Calculated properties

r2SCAN+U gives Mo2 O7 Sm2 in I4₁/a a mh (∥ ab) of 1.4 m₀ and a hole effective mass along [001] of 4.4 m₀.